DFT results

Crystal  System  Theory  Remark  Result
reaction Rh(cod)(Cp)* → Rh(cyclo[CH2CH2CHCHCH2CHCHCH])(Cp)* + H* on Rh(111) precovered with 10.2 H per nm²  1.57 nm² cell, cod: 1,5-cyclooctadiene  harmonic transition-state theory on r²SCAN+rVV10//rev-vdW-DF2  the same calculation in rev-vdW-DF2 missed its lab check on clean surfaces' barriers; the slab's lower magnetic state isn't used; may be too fast, as any rise to the separated fragments isn't counted  log10 of the forward rate constant in s⁻¹ at 200 °C 5.3; log10 of the forward rate constant in s⁻¹ at 300 °C 6.8; log10 of the forward rate constant in s⁻¹ at 400 °C 7.8
the reaction Si2H6* → 2 SiH3* on Si-terminated IrSi(011) (axes b < a < c)  -  harmonic transition-state theory on optB88-vdW//rev-vdW-DF2  the same calculation in rev-vdW-DF2 missed its lab check on barriers; it probably has a faster way to split; only an estimate, as no saddle converged; further bonds break past the saddle  log10 of the forward rate constant in s⁻¹ at 200 °C 4.3; log10 of the forward rate constant in s⁻¹ at 300 °C 5.5; log10 of the forward rate constant in s⁻¹ at 400 °C 6.4; log10(k_rev/s⁻¹) at 300 °C, per site at unit coverages -11.8; log10 of the fraction of gas-phase collisions with the surface that lead to reaction at 300 °C -6.1
CF3(a) → CF2(a) + F(a) on the W(110) facet  -  harmonic transition-state theory on r²SCAN+rVV10//rev-vdW-DF2  the same calculation in rev-vdW-DF2 missed its lab check on barriers; further bonds break past the saddle  log10 of the forward rate constant in s⁻¹ at 200 °C 12.0; log10 of the forward rate constant in s⁻¹ at 300 °C 12.1; log10 of the forward rate constant in s⁻¹ at 400 °C 12.2; log10(k_rev/s⁻¹) at 300 °C, per site at unit coverages 1.6
reaction CH2CHC(O)CHCCHC* + O* → CHCHC(O)CHCCHC* + OH* on the Ru(0001) surface  -  harmonic transition-state theory on RPBE//rev-vdW-DF2  -  base-10 logarithm of the per-site forward rate constant in s⁻¹ at 200 °C and unit coverages -2.9; base-10 logarithm of the per-site forward rate constant in s⁻¹ at 300 °C and unit coverages -0.1; base-10 logarithm of the per-site forward rate constant in s⁻¹ at 400 °C and unit coverages 1.9; log10(k_rev/s⁻¹) at 300 °C, per site at unit coverages 3.5